Simulation summary

formula; system; method; remark; result
initially clean a-HfO2 after O → 2 Cl exchange at 2.5 O sites per nm²; A = 1.20 nm² per surface cell; r2SCAN+rVV10; "a rebuilt layer, which a real surface needn't reach; from a provisional projection; one patch of a glass that a learned potential made"; "initial-state average ICOHP of the back bonds to O left unbroken, for surface Hf that gains 1 added Cl neighbors -4.60 eV; final-state average ICOHP of the unbroken back bonds to O of surface Hf atoms having 1 added Cl neighbors -4.60 eV"
surface-hydroxylated bixbyite In2O3(111) (3.4 × 10¹⁴ bridging OH/cm²) after HCl uptake of 0.6 × 10¹⁴ cm⁻²; A = 1.78 nm² per surface cell; r2SCAN+rVV10; "a rebuilt layer, which a real surface needn't reach; from a provisional projection"; "initial-state average ICOHP of the back bonds to O left unbroken, for surface In that gains 1 added Cl neighbors -3.42 eV; final-state average ICOHP of the unbroken back bonds to O of surface In atoms having 1 added Cl neighbors -3.52 eV"
α-cristobalite SiO2(101) with 4.9 single silanols per nm², after adsorbing 2.5 HF per nm²; 1.63 nm² cell; r2SCAN+rVV10; from a provisional projection; "initial-state average ICOHP of the back bonds to O left unbroken, for surface Si that gains 1 added F neighbors -8.97 eV; final-state average ICOHP of the unbroken back bonds to O of surface Si atoms having 1 added F neighbors -9.18 eV"
previously adsorbate-free (110) face of rutile-structure TiO2 in which 2 chlorine atoms take the place of each of 1.7 oxygen atoms per nm²; A = 1.15 nm² per surface cell; r2SCAN+rVV10; "a rebuilt layer, which a real surface needn't reach; from a provisional projection; sensitive to the slab's thickness"; "initial-state average ICOHP of the back bonds to O left unbroken, for surface Ti that gains 1 added Cl neighbors -4.03 eV; final-state average ICOHP of the unbroken back bonds to O of surface Ti atoms having 1 added Cl neighbors -4.26 eV"
initially bare α-Al2O3(0001), after replacing 7.3 O per nm² by 2 F each; 1.37 nm² cell; r2SCAN+rVV10; "a rebuilt layer, which a real surface needn't reach; from a provisional projection"; "initial-state average ICOHP of the back bonds to O left unbroken, for surface Al that gains 1 added F neighbors -4.73 eV; final-state average ICOHP of the unbroken back bonds to O of surface Al atoms having 1 added F neighbors -4.83 eV"
initially bare amorphous InGaZnO4, after adsorbing 12.0 HF per nm²; 1.16 nm² cell; r2SCAN+rVV10; "a rebuilt layer, which a real surface needn't reach; from a provisional projection; one patch of a glass that a learned potential made"; "initial-state average ICOHP of the back bonds to O left unbroken, for surface In that gains 3 added F neighbors -4.45 eV; final-state average ICOHP of the unbroken back bonds to O of surface In atoms having 3 added F neighbors -3.87 eV"
initially bare m-ZrO2(-111) at an oxygen replacement density of 3.0 nm⁻², with 2 Br taking the place of each O; A = 1.33 nm² per surface cell; r2SCAN+rVV10; from a provisional projection; "initial-state average ICOHP of the back bonds to O left unbroken, for surface Zr that gains 1 added Br neighbors -4.04 eV; final-state average ICOHP of the unbroken back bonds to O of surface Zr atoms having 1 added Br neighbors -4.15 eV"
MgO(100), initially unterminated, after 5.7 O/nm² were exchanged for 2 Br each; A = 1.41 nm² per surface cell; r2SCAN+rVV10; "a rebuilt layer, which a real surface needn't reach; from a provisional projection"; "average ICOHP of the intact Mg–O back bonds before surface modification (lifted surface Mg bonded to 4 added Br) -1.41 eV; post-modification average ICOHP of the intact back-bonds to O from a raised surface Mg coordinated to 4 added Br -1.42 eV"